Computed values

Task: estimate the rev-vdW-DF2//r2SCAN+rVV10 result for the etch step (*Si)(*SiH)2Si(NH2) + HF(g) → (*Si)(*SiH)SiF(NH2) + *SiH2 (HF breaking the Si-Si chain bond) on H-covered Si(110) with one adatom bound to each topmost Si (1.25 nm² supercell) (remark: not checked against measurements).
Answer: E_ads of the reactant (negative if bound) -0.52 eV, ΔE_rxn from isolated reactants to product -0.01 eV and energy change on forming the product from the separated reactants at the most favourable site identified -0.09 eV

Q: What does PBEsol ΔSCF on r2SCAN+rVV10 geometries give for a surface In atom (bonded to 3 As, and to N of the adsorbate; 0.2 Å below the adsorbate-free surface's top heavy atom) beside the adsorbed product of the step NH3 → NH2* + H* (NH3 dissociates at a bond to H) on clean InAs(110) (surface concentration Γ = 0.64 nm⁻²) (remark: its lab check passed, but had no case like this; its calibration, in a metal, may not carry over; the product may have lower forms)?
A: The BE(In 3d5/2) relative to E_vac of the surface prior to adsorption (single-line experimental calibration) is 448.67 eV.

Task: estimate the r2SCAN molecular dynamics result for a recoiling O atom in HfO2 (monoclinic baddeleyite structure, axes a < b < c, β = 99°, bonded to 4 Hf, 192-atom cell at 0 K, kicked about 3° off [100], 61° from pointing at a bonded neighbour, on a line that passes 1.1 Å from the O atom 2.8 Å ahead) (remark: this method missed its lab check in oxides; from the kinematics of one head-on collision with a free atom).
Answer: minimum incident Xe ion energy to transfer the threshold displacement energy (any surviving defect) 106 eV and knock-on threshold E_th (incident electron energy, any stable defect) 242 keV

Task: estimate the r2SCAN result for an O atom (bonded to 1 Ga and 3 Zn; 3.58 Å from the defect) at an O vacancy (charge +2; the missing O was bonded to 4 Zn; nearest metals Zn at 2.2 Å, Zn at 2.6 Å, Zn at 2.8 Å, Ga at 3.1 Å and Zn at 3.3 Å) in amorphous Ga-Zn-O with Ga:Zn = 1:2 (remark: such values missed their lab check; a learned potential made the glass; includes a lasting rearrangement of the glass).
Answer: ¹⁷O C_Q 2.13 MHz and asymmetry parameter of the nuclear quadrupole interaction 0.53

Q: What does LAK on r2SCAN geometries give for a Zn atom (with a share of the trapped electrons; neighbours O at 1.92, 2.01 and 2.16 Å; nearest metal Zn at 2.43 Å; 1.52 Å from the defect) at an O vacancy (charge 0; the missing O was bonded to 1 Ga and 3 Zn; nearest metals Zn at 1.5 Å, Ga at 2.2 Å, Zn at 2.4 Å, Zn at 2.6 Å and Ga at 3.1 Å) in amorphous indium gallium zinc oxide with an atomic ratio of In:Ga:Zn = 1:3:6 (remark: such values missed their lab check; a learned potential made the glass; it may ionize in a larger cell)?
A: The ⁶⁷Zn NMR quadrupolar coupling parameter C_Q is 31.3 MHz and the asymmetry parameter of the nuclear quadrupole interaction is 0.49.

Q: What does r2SCAN ΔSCF on HSE06 geometries give for an O atom (bonded to 2 Si at 1.60 to 1.63 Å with an angle of 158°; 4.6 Å from the defect's centre; 1.3 Å into the amorphous SiO2 from the interface) at an O vacancy with added F (charge +1; 5.7 Å into the amorphous SiO2 from the interface) in a stack of amorphous SiO2 on amorphous InGaZnO4 (remark: atoms' shifts narrowly missed their lab check; one small model of the interface; includes this model's interface dipole)?
A: The E_B − ⟨E_B⟩ for O 1s (average taken inside the amorphous InGaZnO4 without the defect) is 1.64 eV.

Task: estimate the r2SCAN+rVV10 result for diffusion of the interstitial O along the coincidence interface of Pnma NiSi(010) with two sheets of graphene (matched at 4:21 surface cells, rotated by 12.6°, graphene strained by 2.4% and 1%) (remark: the same calculation in r2SCAN missed its lab check; an idealized interface; some host atoms leave their sites in the lowest form).
Answer: defect segregation energy, E_seg, from the NiSi bulk to the boundary (negative for attraction) -3.52 eV

Q: What does rev-vdW-DF2 give for atomic Cl adsorbed on Al-terminated Al3Ti(110) precovered with 11.4 Cl per nm² (1.4 nm² cell) (remark: the surface itself rearranges; the layer rearranges into a lower form than its reference; an adsorbed state may be short-lived; may include a further rebuilding of the surface)?
A: The smallest bond length between Cl of the adsorbate and Al of the surface is 2.38 angstrom.

Q: What does collision-limit rate theory on PBE0-D3(BJ)//ωB97X-D3(BJ) give for the gas-phase ligand-exchange reaction TaH(CH3O)4 + AlH3 → TaH2(CH3O)3 + AlH2(CH3O) (remark: not checked against measurements; no saddle was found, and the real rate may be far lower; the pair may be trapped as a complex)?
A: The log10 k_∞ at 100 °C (upper limit, k_∞ in cm³ molecule⁻¹ s⁻¹) is -9.7, the log10 k_∞ at 200 °C (upper limit, k_∞ in cm³ molecule⁻¹ s⁻¹) is -9.5, the log10 k_∞ at 300 °C (upper limit, k_∞ in cm³ molecule⁻¹ s⁻¹) is -9.4 and the log10 k_∞ at 400 °C (upper limit, k_∞ in cm³ molecule⁻¹ s⁻¹) is -9.3.

Task: estimate the PBE0-D3(BJ) on r2SCAN+rVV10 geometries result for the reaction Si-O + H2 → Si-H + H-O of one molecule with one Si-O bond in Al2SiO5 in the amorphous state (at a typical Si–O–Si linkage of 144°, breaking bond 1.61 Å, target Si bonded to 4 O, leaving O to 2 Si) (remark: not checked against measurements; a learned potential made the glass; the search is unsure in glasses with a metal).
Answer: E(pre-reaction complex) − E(empty glass) − E(free molecule) -0.16 eV

Task: estimate the HSE06 result for a C–Sc defect pair (CSi–ScSi) in 4H-silicon carbide (space group P6_3mc) (4H polytype, charge 0, spin 1/2, on the hexagonal site of Si and the quasi-cubic site of Si, about Cs symmetry, nucleus: Si with 4 C at 1.87 to 1.89 Å, 1.87 Å from the atom with the most spin) (remark: the isotropic part lacks core polarization).
Answer: eigenvalue of A(²⁹Si) closest to zero 29.0 MHz, ²⁹Si principal hyperfine coupling constant (intermediate in magnitude) 29.3 MHz and ²⁹Si A-tensor eigenvalue of greatest magnitude 31.1 MHz

Task: estimate the PBEsol on HSE06 geometries result for a Hf–vacancy defect pair (HfAl–VO) in α-aluminum oxide (space group R-3c) (charge -1, spin 1, about C1 symmetry, nucleus: O with 4 Al at 1.86 to 1.98 Å, 3.23 Å from the atom with the most spin) (remark: the ground state is unsure).
Answer: a_iso(¹⁷O) -35.7 MHz, A_dip(¹⁷O) (A∥ = A_iso + 2A_dip) -2.74 MHz, ¹⁷O quadrupole coupling constant 2.26 MHz and Voronoi spin population of the atom 0.064 electrons

Task: estimate the r2SCAN+rVV10 result for a Pbcn ZrO2 (111) slab in vacuum (5 cation layers) (indexed with a = 5.0 Å, b = 5.6 Å, c = 5.2 Å, coverage of 1 HF per 48 Å² on each surface) (remark: not checked against measurements; the Pbcn crystal isn't quite a minimum; it may have no barrier to the lower form; sensitive to the arrangement of H; only metastable).
Answer: absolute value of the vacuum-level discontinuity across the film 0.55 eV

Task: estimate the RPBE result for O at the Σ5 (310)[001] symmetric tilt grain boundary in fcc Ir (one solute atom per 0.94 nm²) (remark: the same calculation in r2SCAN missed its lab check).
Answer: energy change on moving the solute from a substitutional site in bulk Ir to the most stable segregation site -1.41 eV

Q: What does r2SCAN+rVV10 give for CoCp2 adsorbed on hydroxylated bixbyite Y2O3(111), with 3.1 bridging OH per nm² (coverage 0.52 per nm², intact)?
A: The surface deformation energy is 0.15 eV, the energy cost of distorting the adsorbate from its free geometry to its adsorbed geometry is 0.01 eV, the interaction energy (E_int) of the distorted fragments, adsorbate and surface is -1.12 eV and the adsorption energy contribution from nonlocal vdW correlation is -0.48 eV.

Task: estimate the r2SCAN result for a Zn atom (neighbours O at 1.95, 2.01, 2.04 and 2.05 Å; nearest metal Zn at 2.78 Å; 2.26 Å from the defect) at an O vacancy with one H 2.7 Å away (charge 0; as H on metal; the missing O was bonded to 1 In and 2 Zn; the metals nearest to the vacant site are In at 1.7 Å, Zn at 2.2 Å, Zn at 2.5 Å, Zn at 2.6 Å and Zn at 3.1 Å) in amorphous In-Zn-O with In:Zn = 1:5 (remark: not checked against measurements; a learned potential made the glass; the isotropic part lacks core polarization; this form is never the stable one in HSE06).
Answer: ⁶⁷Zn isotropic hyperfine parameter A_iso -4.3 MHz, ⁶⁷Zn hyperfine principal value (smallest in magnitude) -4.0 MHz, intermediate-magnitude ⁶⁷Zn A-tensor principal component -4.1 MHz and largest-magnitude ⁶⁷Zn A-tensor principal component -4.8 MHz

Task: estimate the r2SCAN ΔSCF on r2SCAN+rVV10 geometries result for a surface O atom (bonded to H and Zn, and to Sn of the adsorbate; donating an H bond to O; 0.6 Å above the adsorbate-free surface's top heavy atom) beside the adsorbed product of the step O-H* + Sn(tBu)(NMe2)3 → O-Sn(tBu)(NMe2)2* + HNMe2 on hydroxyl-terminated wurtzite ZnO(0001) with bridging OH at a surface density of 5.6 nm⁻² (surface concentration Γ = 0.92 nm⁻²) (remark: its lab check passed, but had no case like this; the slab has an unscreened polarization field; the product may have lower forms).
Answer: ΔBE_final(O 1s) vs. substrate peak 0.84 eV

Q: What does RPBE//rev-vdW-DF2 give for SiCl2I2(ads) → SiCl2I(ads) + I(ads) on NiSi(010) (Ni/Si termination, b < a < c)?
A: The TS energy vs. gas-phase reactant is 0.55 eV.

Q: What does transition-state theory on rev-vdW-DF2//r2SCAN+rVV10 give for the reaction O-InMe2* + H2O2 → O-InMe(OMe)* + H2O (oxidant's insertion; following O-H* + InMe3 → O-InMe2* + CH4; the grafted In is bonded to one O and one OH of the surface) on (101) face of α-cristobalite (SiO2) bearing 4.9 single silanols (≡Si–OH) per square nanometre (1.63 nm² surface cell) (remark: not checked against measurements; a higher saddle may lie on the way; other bonds change too)?
A: The common logarithm of the rate coefficient in s⁻¹ for reaction from the adsorbed state at T = 300 °C is 6.2 and the common logarithm of the rate coefficient in s⁻¹ for reaction from the adsorbed state at T = 400 °C is 7.3.

Task: estimate the HSE06 result for a Ga–Zn defect pair (GaAl–ZnAl) in wurtzite aluminum nitride (space group P6_3mc) (charge 0, spin 1/2, about Cs symmetry, nucleus: Zn with 4 N at 1.96 to 2.21 Å, part of the defect, 2.21 Å from the atom with the most spin) (remark: the isotropic part lacks core polarization).
Answer: ⁶⁷Zn principal hyperfine coupling constant (smallest in magnitude) -32.9 MHz, principal component of A(⁶⁷Zn) with the second-largest absolute value -58.7 MHz and ⁶⁷Zn principal hyperfine coupling constant (largest in magnitude) -60.9 MHz

Q: What does HSE06 + one-dimensional multiphonon theory give for Sn on La's site in hexagonal La2O3 (space group P-3m1) (net spin 1 μB at charge 0 and 0 μB at charge -1) (remark: one charge is never the lowest (negative U); the host also self-traps holes; other routes probably dominate; such values missed their lab check badly, and real capture can be far faster)?
A: The direct multiphonon hole capture cross-section at room temperature, charge state -1 is 1.9e-18 cm², the direct multiphonon hole capture cross-section at 150 K, charge state -1 is 2.1e-19 cm², the direct multiphonon hole capture cross-section at 450 K, charge state -1 is 1.5e-17 cm², the direct multiphonon rate coefficient for hole capture at room temperature into the defect with initial charge q = -1 is 1.5e-11 cm³/s and the thermal activation energy of σ_p near 300 K, hole capture by the defect in charge state -1 is 0.12 eV.

Q: What does rev-vdW-DF2//r2SCAN+rVV10 give for the reaction Y* + 3 F* + 2 Hhfac(g) → YF(hfac)2(g) + 2 HF(g) at the added Y atom (originally bonded to 6 F) on YF3(010) with one added YF3 unit (1.66 nm² cell) (remark: r2SCAN+rVV10 missed its lab check on which materials etch)?
A: The overall reaction energy per removed atom is 1.79 eV.

Task: estimate the ωB97M-V//ωB97X-D3(BJ) result for the gas-phase oxidative addition Rh(MeCp) + PH3 → RhH(MeCp)(PH2) (remark: this method missed its lab check on transition metals' reaction enthalpies).
Answer: molar reaction enthalpy Δ_rH at T = 298 K -165.2 kJ/mol, reaction Gibbs free energy (T = 100 °C, p = 1 bar) -104.0 kJ/mol, reaction Gibbs free energy (T = 200 °C, p = 1 bar) -87.2 kJ/mol, reaction Gibbs free energy (T = 300 °C, p = 1 bar) -70.5 kJ/mol and reaction Gibbs free energy (T = 400 °C, p = 1 bar) -54.0 kJ/mol

Task: estimate the result of a collision-limit estimate on r2SCAN-D4//PBE0-D3(BJ) for the gas-phase reaction MoCl5(NH3) → MoCl5 + NH3 (remark: not checked against measurements).
Answer: upper limit of log10 k∞ (k∞ in s⁻¹) at 200 °C 6.4, upper limit of log10 k∞ (k∞ in s⁻¹) at 300 °C 8.3 and upper limit of log10 k∞ (k∞ in s⁻¹) at 400 °C 9.6